{"compound": "NaBaP3O6N3H3", "space_group": "C2/m", "method": "r2SCAN", "isochoric specific heat at 298 K [J/(g K)]": 0.622}
{"compound": "Ca6MnN5", "space_group": "P63/mcm", "method": "r2SCAN", "isochoric specific heat at 298 K [J/(g K)]": 0.679}
{"compound": "Ba6TeSe2S3", "space_group": "C2/m", "method": "r2SCAN+rVV10", "isochoric specific heat at 298 K [J/(g K)]": 0.241}
{"compound": "Sr2FeAl3O8", "space_group": "P21", "method": "r2SCAN+U", "isochoric specific heat at 298 K [J/(g K)]": 0.571}
{"compound": "CaMg5P4", "space_group": "P-3m1", "method": "r2SCAN", "isochoric specific heat at 298 K [J/(g K)]": 0.778}
{"compound": "MnTaO4", "space_group": "C2/m", "method": "r2SCAN+U", "isochoric specific heat at 298 K [J/(g K)]": 0.374}
{"compound": "N2O4", "space_group": "P21/c", "method": "r2SCAN+rVV10", "isochoric specific heat at 298 K [J/(g K)]": 1.01}
{"compound": "ZnBe3Se4", "space_group": "P-43m", "method": "r2SCAN", "isochoric specific heat at 298 K [J/(g K)]": 0.411}
{"compound": "MgIn2HfO6", "space_group": "R3", "method": "r2SCAN", "isochoric specific heat at 298 K [J/(g K)]": 0.369}
{"compound": "matlockite-type BaBrF", "space_group": "P4/nmm", "method": "r2SCAN+rVV10", "isochoric specific heat at 298 K [J/(g K)]": 0.302}
{"compound": "Tl2CdSnTe4", "space_group": "I-42m", "method": "r2SCAN+rVV10", "isochoric specific heat at 298 K [J/(g K)]": 0.170}
{"compound": "TiSi2O6", "space_group": "C2/c", "method": "r2SCAN", "isochoric specific heat at 298 K [J/(g K)]": 0.704}